First-principles data

With DFT (r2SCAN), we obtain for CaCu2In3 [Cmcm] an average net Bader charge per Ca atom of 1.38 e, an average net Bader charge per Cu atom of -0.34 e and an average net Bader charge per In atom of -0.23 e.
With r²SCAN+U, we obtain for GeLaMnO5 [P-1] an average net Bader charge per La atom of 2.23 e, an average net Bader charge per Mn atom of 1.87 e, an average net Bader charge per Ge atom of 2.42 e and an average net Bader charge per O atom of -1.30 e.